DFT results

At the r²SCAN molecular dynamics level, one impact of a neutral 25 eV Ne atom on initially bare Si(100), with buckled dimers (p(2×2)), after adding 13.5 F per nm² (incident along the normal, on a line that passes 0.72 Å from F 1.0 Å above the top and 1.81 Å from Si 0.2 Å below the top, slab at 0 K, depths below the host's highest atom, negative above it) (remark: one trajectory, not a mean) shows a depth of the projectile at t = 0.8 fs of -3.70 Å, a depth of the projectile at t = 5 fs of -3.05 Å, a depth of the projectile at t = 9.3 fs of -2.40 Å, a depth of the projectile at t = 13.2 fs of -1.90 Å, a depth of the projectile at t = 14.4 fs of -1.78 Å and a depth of the projectile at t = 20.9 fs of -1.36 Å.